## ScTiNi2 [P4/mmm]
r2SCAN meta-GGA results
heat of formation: -0.4 eV atom⁻¹

## Mg2SeTe [R3m]
PET-OMat-S (machine-learned potential) results
heat of formation: -1.0 eV atom⁻¹

## SnSi8C [R3m]
HSE06 hybrid DFT results
heat of formation: 0.3 eV atom⁻¹

## Ta3W5 [P4/mmm]
DFT (PBEsol) results
heat of formation: -0.1 eV atom⁻¹

## Ta3MoSi2 [Cmmm]
r2SCAN+SOC results
remark: doubtful: it includes the strain energy of another functional's geometry
heat of formation: -0.2 eV atom⁻¹

## Rh5Ir [P4/mmm]
DFT (PBEsol) results
heat of formation: 0.0 eV atom⁻¹

## Cu2Sc2STe3 [C2]
HSE06 hybrid DFT results
heat of formation: -1.0 eV atom⁻¹

## MgZrCu4 [F-43m]
r2SCAN-L results
remark: doubtful: it includes the strain energy of another functional's geometry
heat of formation: -0.1 eV atom⁻¹